Calculated properties

HSE06 hybrid DFT predicts that the (001) surface of Y3Sc2 in C2/c (8.3 Å film) has a work function of 3.16 eV.
TASK predicts that tetragonal Cs4KAu5(110) in P4/mmm, No. 123 (8.8 Å thick film) has an E_vac − E_VBM of 3.48 eV.
PET-OMAD-S (machine-learned potential) gives rhombohedral ZrTi6Si4 in R-3m, No. 166 an enthalpy of formation of -0.74 eV per atom.
MS0 gives chromium substituting for boron in cubic AgBC4N4 in P-43m, No. 215 (1 of 4 replaced) a net spin magnetic moment per cell of 3 μ_B and a maximum spin magnetic moment on a single atom of 2.737 μ_B.
optB86b-vdW predicts that a (10-11) thin film of Al (roughly 11 Å in thickness, outermost Al sites occupied by In) has a work function of 4.13 eV.
SevenNet-l3i5 (machine-learned potential) predicts that orthorhombic KScRu2O6(100) in Imm2, No. 44 (5.6 Å thick film) has a surface energy per unit area of 0.54 J/m².
HISS gives trigonal Ca3Mg4Y2(11-20) in P-3m1, No. 164 (11.0 Å thick film) (remark: doubtful: it includes the strain energy of another functional's geometry) a surface energy per unit area of 0.74 J/m².
HSE06 hybrid DFT gives cubic IrRhIn2(110) in Fm-3m, No. 225 (4.5 Å thick film) a calculated electronic band gap of 0.00 eV.